Simulation summary

r²SCAN+rVV10 run on Si0.5Ge0.5(100), with OH on each dimer's Si and H on its Ge, on alternate sides of the row, after replacing 1.6 OH per nm² by Cl, reaction OH(surface) + 1/2 Cl2(g) → Cl(surface) + 1/2 O2(g) + 1/2 H2(g), simulation cell with a 1.23 nm² cross-section parallel to the surface (remark: this method missed its lab check on metals; one random arrangement of the alloy) finished: mean reaction energy (from zero up to this coverage) = 1.29 eV
rev-vdW-DF2//r²SCAN+rVV10 run on rearranged bare monoclinic HfO2(001) after replacement of 5.7 O/nm² with 2 Br each, reaction O(surface) + Br2(g) → 2 Br(surface) + 1/2 O2(g), simulation cell with a 1.05 nm² cross-section parallel to the surface (remark: not checked against measurements; a rebuilt layer, which a real surface needn't reach) finished: mean reaction energy (from zero up to this coverage) = 0.48 eV
RPBE//r²SCAN+rVV10 run on initially bare MgO(100) with 8.5 O per nm² removed and 2 F put in place of each, reaction O(surface) + 2 HF(g) → 2 F(surface) + H2O(g), simulation cell with a 1.41 nm² cross-section parallel to the surface (remark: not checked against measurements; a rebuilt layer, which a real surface needn't reach) finished: mean reaction energy (from zero up to this coverage) = -2.02 eV, mean reaction energy (from 5.7 per nm² up to this coverage) = -2.14 eV
r²SCAN+rVV10 run on hydroxylated bixbyite In2O3(111), with 3.4 bridging OH per nm², after replacing 2.3 OH per nm² by F, reaction OH(surface) + 1/2 F2(g) → F(surface) + 1/2 O2(g) + 1/2 H2(g), simulation cell with a 1.78 nm² cross-section parallel to the surface (remark: not checked against measurements) finished: mean reaction energy (from zero up to this coverage) = -0.69 eV
rev-vdW-DF2//r²SCAN+rVV10 run on initially bare anatase TiO2(101), after replacing 7.8 O per nm² by S, reaction O(surface) + 1/2 S2(g) → S(surface) + 1/2 O2(g), simulation cell with a 1.16 nm² cross-section parallel to the surface (remark: not checked against measurements) finished: mean reaction energy (from zero up to this coverage) = 2.14 eV
r²SCAN+rVV10 run on bare Cu(111) following fluorine adsorption, 9.1 × 10¹⁴ cm⁻² F added, reaction F(g) → F(surface), simulation cell with a 0.66 nm² cross-section parallel to the surface (remark: this method missed its lab check) finished: mean reaction energy (from zero up to this coverage) = -3.96 eV
HSE06//r²SCAN+rVV10 run on InP(110) (initially clean) + 6.1 HF(ads) per nm², reaction HF(g) → HF(surface, split or whole), simulation cell with a 1.47 nm² cross-section parallel to the surface (remark: r2SCAN+rVV10 missed its lab check on metals) finished: mean reaction energy (from zero up to this coverage) = -0.80 eV, mean reaction energy (from 4.1 per nm² up to this coverage) = -0.60 eV
RPBE//r²SCAN+rVV10 run on Si(111), with one Cl on each top Si atom, after adsorbing 5.2 Cl per nm², reaction 1/2 Cl2(g) → Cl(surface), 1.15 nm² cell (remark: r2SCAN+rVV10 missed its lab check on metals; a rebuilt layer, which a real surface needn't reach) finished: mean reaction energy (from zero up to this coverage) = -0.71 eV, mean reaction energy (from 3.5 per nm² up to this coverage) = -1.24 eV
r²SCAN+rVV10 run on initially bare Ru(10-10), after adsorbing 26.2 O per nm², reaction O(g) → O(surface), 0.92 nm² cell (remark: this method missed its lab check; a rebuilt layer, which a real surface needn't reach; r2SCAN+rVV10's magnetism here may be an artefact) finished: mean reaction energy (from zero up to this coverage) = -4.71 eV
r²SCAN+rVV10 run on bare Mo(110) following nitrogen adsorption, 3.6 × 10¹⁴ cm⁻² N added, reaction 1/2 N2(g) → N(surface), simulation cell with a 0.84 nm² cross-section parallel to the surface (remark: this method missed its lab check) finished: mean reaction energy (from zero up to this coverage) = -2.06 eV, mean reaction energy (from 1.2 per nm² up to this coverage) = -2.15 eV
r²SCAN+rVV10 run on Ir(111), with a quarter layer of O in fcc hollows (2×2), after adsorbing 7.9 Cl per nm², reaction Cl(g) → Cl(surface), simulation cell with a 1.02 nm² cross-section parallel to the surface (remark: this method missed its lab check) finished: mean reaction energy (from zero up to this coverage) = -2.72 eV
r²SCAN+rVV10 run on initially bare NiAl(110), after adsorbing 13.0 F per nm², reaction 1/2 F2(g) → F(surface), 0.92 nm² cell (remark: this method missed its lab check; a rebuilt layer, which a real surface needn't reach) finished: mean reaction energy (from zero up to this coverage) = -4.48 eV, mean reaction energy (from 8.7 per nm² up to this coverage) = -4.71 eV